Computed values

NbMoGe₄ in Pmc2₁, no. 26 by PBEsol => formation energy -0.3 eV per atom
HfC in I4/mmm, under +1% of biaxial strain in the (001) plane by r2SCAN => density of states within about 0.4 eV of the Fermi level 0.126 states/eV per atom
TaSiC₂(112̄0) slab in R3m, no. 160, 4.8 Å thick layer by rev-vdW-DF2 => work function 4.7 eV
Rb2AgInCl6 double perovskite in Fm-3m by PBE => density 3.433 g/cm³, mean distance to the nearest neighbour 2.807 Å, lattice constant a 10.55 Å, mean distance from Rb to its 12 nearest neighbours 3.730 Å
monoclinic arsenic(III) selenide, two-dimensional crystal, 3-layer stack by PBE+D3(BJ) => ionization potential 5.1 eV
SnPt3S8 in P-3m1, sheet, 1 layer by PBE+D3(BJ) => mean distance to the nearest neighbour 2.413 Å, height between the outermost atoms 2.652 Å, lattice constant a 7.137 Å
WC-type molybdenum mononitride in P6̄m2, no. 187 by r2SCAN => density of states within about 0.2 eV of the Fermi level 0.541 states/eV per atom, mean Fermi velocity 6.360 10⁵ m/s
PbMg₂S₃O₁₂ in P6₃/m, no. 176 by r2SCAN => formation energy -2.0 eV per atom
ordered Mg₀.₆Cd₀.₄O in Immm, no. 71 by PET-OMat-S (machine-learned potential) => volume 11 Å³ per atom
PbSi₃C₃Sn in R3m, no. 160, two-dimensional crystal, 2-layer stack by optB88-vdW => theoretical band gap 0.0 eV
AlB2-type TaB2 in P6/mmm, (11-20) surface, 7.7 Å film by rSCAN => density of states within about 0.2 eV of the Fermi level 0.228 states/eV per atom
WHfSTe₃, neutral W monovacancy (V_W) in a sheet, simulation box of 36 atoms by PBEsol => height between the outermost atoms 4.029 Å, mean outward shift of the defect site's first shell of neighbours -0.013 Å, largest shift of a host atom 0.374 Å